Computed values

Task: estimate the DFT-r2SCAN result for NiPbCl6 (R-3).
Answer: volume 24.2 Å³/atom

Q: What does DFT-PBEsol give for Ni5Cu (P-6m2) (+1.5% biaxial strain in the (0001) plane)?
A: The density of states N(E) averaged over approximately E<sub>F</sub> ± 0.2 eV is 1.774 states/eV per atom, the spin polarization near the Fermi level is -78.84 %, the largest local spin magnetic moment μ<sub>spin</sub> is 0.652 μ_B, the MAE (positive for easy axis) is 0.008 meV per atom, the magnetocrystalline anisotropy energy per unit volume (positive values favor an easy axis) is 0.116 MJ/m³ and the m<sub>L</sub> (most magnetic element) is 0.047 μ_B.

Q: What does r2SCAN+D3(BJ) give for Pt<sub>3</sub>SSe<sub>5</sub> (P31m, No. 157) (uniaxially strained by +1% along [11-20])?
A: The volume is 20.6 Å³/atom.

Task: estimate the mTASK result for Cr<sub>3</sub>C<sub>2</sub> (trichromium dicarbide) (Cmcm, No. 63) (+3% equibiaxial strain in (001)).
Answer: density of states N(E) averaged over approximately E<sub>F</sub> ± 0.2 eV 0.683 states/eV per atom

Q: What does DFT-r2SCAN give for Bi<sub>3</sub>SbV<sub>4</sub>O<sub>16</sub> (P2, No. 3) (+0.8% equibiaxial strain in (100))?
A: The electron effective mass m* is 1.55 m₀.

Q: What does r2SCAN+D3(BJ) give for BrI (Cmcm, No. 63) (-1% equibiaxial strain in (001))?
A: The volume is 36.9 Å³/atom.

Task: estimate the DFT-HSE06 result for LaGaN<sub>2</sub> (P3<sub>1</sub>21, No. 152) (uniaxially strained by -3.6% along [0001]).
Answer: computed VBM–CBM gap 3.98 eV

Task: estimate the SevenNet-l3i5 (machine-learned potential) result for CoNi<sub>2</sub>Ge (P4/mmm, No. 123).
Answer: formation energy per atom -0.23 eV per atom